Simulation summary

Calculations on NiGeO3 (R32, #155) with hybrid DFT (HSE06) yield a formation energy of -1.59 eV atom⁻¹.